Calculated properties

RPBE//r2SCAN+rVV10 run on bare InP(110) surface, etch step (*Br)(*P)InBr2 → the surface without it + InBr3(g) (InBr3 leaving; once the site has reacted with 3 Br2), 1.47 nm² cell (remark: not checked against measurements; it's only for a move to another site) finished: reaction energy to the adsorbed products, before desorption = -0.32 eV
RPBE//rev-vdW-DF2 run on reaction Al(dmap)Cl* → AlCl* + dmap* on Al/Cu-terminated η2-CuAl(001) (axes b < c < a), dmap: 1-dimethylamino-2-propoxide (remark: this method puts whole depositions too far uphill) finished: ΔE_rxn (species adsorbed separately) = 0.65 eV
rev-vdW-DF2 on r2SCAN+rVV10 geometries run on In2O3 in the amorphous state, reaction In-O + HBr → In-Br + H-O of one molecule with one In-O bond, at one 2.19 Å bond picked as typical, with the attacked In bonded to 6 O, and the leaving O to 4 In at angles of 97°, 98° and 99° to the bond (remark: the same calculation in r2SCAN+rVV10 missed its lab check on reaction energies; a learned potential made the glass; other bonds change too; the search is unsure in glasses with a metal; the molecule falls apart with no barrier) finished: product-state energy with the free molecule plus empty glass as the zero of energy (negative = more stable) = 1.23 eV
RPBE//rev-vdW-DF2 run on CHCCHC* → 2 CHC* on Ir(100) (remark: not checked against measurements) finished: ΔE_rxn (species adsorbed separately) = -0.25 eV
rev-vdW-DF2 on r2SCAN+rVV10 geometries run on Hf2Si2O5N2 in the amorphous state, reaction Hf-N + H2 → Hf-H + H-N of one molecule with one Hf-N bond, at one 2.05 Å bond picked for a low product, with the attacked Hf bonded to 3 N and 3 O, and the leaving N to 1 Si and 2 Hf at angles of 116° and 130° to the bond (remark: the same calculation in r2SCAN+rVV10 missed its lab check on reaction energies; a learned potential made the glass; other bonds change too; the search is unsure in glasses with a metal; the attacked bond doesn't fully break) finished: product-state energy with the free molecule plus empty glass as the zero of energy (negative = more stable) = -0.29 eV
rev-vdW-DF2//r2SCAN+rVV10 run on Ta(110) with 3.3 F/nm² on the terrace, etch step *TaF + *F → TaF2(g) (the Ta is an adatom, and takes F from the terrace), 1.23 nm² cell (remark: not checked against measurements; its electronic state is in doubt; the open-shell product is less sure) finished: ΔE_rxn (to separated products) = 4.62 eV
RPBE//r2SCAN+rVV10 run on fluorinated wz-ZnO(10-10), 11.9 F nm⁻², ligand transfer F* + SiHCl3 → Cl* + SiHFCl2, which hands Cl to a top Zn atom (originally bonded to 4 F and 1 O), 1.34 nm² cell (remark: not checked against measurements; the by-product is still bonded; the surface is metastable, as it has a lower form) finished: reaction energy with products still adsorbed, relative to the separated reactants = 1.89 eV
rev-vdW-DF2 run on dissociation of adsorbed CH3O into adsorbed CH3 and O on the Hf/N-terminated HfN(100) surface (remark: not checked against measurements) finished: ΔE_rxn (species adsorbed separately) = -0.44 eV
r2SCAN+rVV10 run on Si(100)-2×1 with the dangling bond of every dimer atom saturated by one Cl, etch step (*Si)2SnCl2 + Cl2(g) → (*Si)SnCl3 + *SiCl (Cl2 breaking the Sn-Si back bond; once the site has reacted with 1 Cl2; Sn in place of the reacting Si atom), 1.18 nm² cell (remark: not checked against measurements; includes the strain of a crowded layer; other bonds change too) finished: energy of the product state with respect to the non-interacting reactants = -2.68 eV
r2SCAN+rVV10//rev-vdW-DF2 run on reaction Ti(N(CH3)2)3(Cp)* → Ti(N(CH3)2)3* + (Cp)* on N/Ti-terminated TiN(100) (remark: this method puts whole depositions too far uphill) finished: ΔE_rxn (species adsorbed separately) = -1.02 eV
r2SCAN+rVV10//rev-vdW-DF2 run on *CHC(O)CHCC → *CCCHC(C)O + *H over Rh(100) (remark: not checked against measurements) finished: ΔE_rxn (species adsorbed separately) = -0.01 eV
r2SCAN+rVV10//rev-vdW-DF2 run on the reaction NiCl* → Ni* + Cl* on Al-terminated NiAl(100) (remark: this method puts whole depositions too far uphill) finished: ΔE_rxn (species adsorbed separately) = 0.07 eV